Formula  Space group  Functional  Remark  Net magnetic moment [μB/atom]
hexagonal Sc₆ReSb₂  P-62m  r2SCAN+rVV10  -  0.00
Be16Ge8Si7CP32  I-4  r2SCANh  -  0.00
LaScO3  R-3c  r2SCAN+rVV10  -  0.00
Sc2Co2Al  Immm  DFT (r2SCAN)  the magnetic order is undecided  0.00
tetragonal Cd₃Zn₁₂RuSe₁₆  I-42m  DFT (r2SCAN)  the magnetic order is undecided  0.06
TbAg4Cd  F-43m  DFT (r2SCAN)  4f moments left out  0.00
CuAl2-type iron distannide  -  DFT-PBEsol  -  0.00
orthorhombic Sc₂Ni₃Ge₄  Cmce  DFT (r2SCAN)  -  0.00
trigonal TiTaC  P3m1  DFT (r2SCAN)  the magnetic order is undecided  0.17
orthorhombic SrCoO₂  Cmcm  DFT (r2SCAN)  -  0.00
monoclinic Tl₃HoSe₃  P2₁/m  r2SCAN+rVV10  4f moments left out  0.00
tetragonal Ti₃RuPd₄  P4/mmm  DFT (r2SCAN)  -  0.00
ZrSi15S32  I-4  B3LYP  -  0.00
scheelite-type sodium cerium double molybdate  I-4  r2SCAN+U  the magnetic order is undecided  0.08
tetragonal Ti₄O₅  I4/m  r2SCAN+rVV10  -  0.00
orthorhombic Y₄MgS₂  Cmcm  DFT-PBEsol  -  0.00
orthorhombic GdTiSbO₆  Pna2₁  hybrid DFT (HSE06)  the magnetic order is undecided  0.00
monoclinic NaCuSe₂  P2₁/c  DFT (r2SCAN)  -  0.00
monoclinic SbAs₃Te₆  Cm  r2SCANh  -  0.00
tetragonal Pr₂ErSi₂  P4/mbm  DFT (r2SCAN)  4f moments left out; the magnetic order is undecided  0.06
rhombohedral ordered Mg₀.₅Hg₀.₅O  R-3m  hybrid DFT (HSE06)  -  0.00
tetragonal ThMgIn₂  P4/mmm  DFT (r2SCAN)  -  0.00
cubic Co₃Ru  Fm-3m  DFT (r2SCAN)  -  1.90
cubic strontium dinitrate (Sr(NO₃)₂)  Pa-3  DFT (r2SCAN)  -  0.00
ZrTaSe4  P2/m  DFT (r2SCAN)  -  0.00
orthorhombic La₂InTe  Cmcm  DFT (r2SCAN)  -  0.00
tetragonal InTi₁₅O₃₂  P-4m2  r2SCANh  the magnetic order is undecided  0.02
Ca3Pd2Ga9  Immm  r2SCAN+rVV10  -  0.00
SrPt5  P6/mmm  DFT (r2SCAN)  -  0.00
cubic Gd₃Ga  Pm-3m  DFT (r2SCAN)  -  5.80
Al2SeS2  Cc  r2SCAN+rVV10  -  0.00
orthorhombic BaPtSi₂  Pmmn  DFT (r2SCAN)  -  0.00